compound  symmetry  functional  remark  mean nearest-neighbour (NN) spacing [angstrom]
cubic CsO4Cl  F-43m, no. 216  DFT (PBE)  doubtful: the cell's symmetry or starting geometry may have kept it from a lower structure  1.791